Computed values

r2SCAN meta-GGA predicts that an O atom (bonded to 2 In, 1 Ga and 1 Zn; to 2 In and 1 Ga without the defect; 3.20 Å from the defect) at interstitial H (charge -1; as H on metal; nearest metals In at 1.8 Å, In at 1.9 Å, Ga at 3.1 Å, Ga at 3.2 Å and Zn at 3.4 Å) in amorphous InGaZnO4 (remark: such values missed their lab check; a learned potential made the glass; usually not the lowest form at this charge; includes a lasting rearrangement of the glass) has a quadrupole coupling C_Q of ¹⁷O of 4.95 MHz and a field-gradient asymmetry η of 0.77.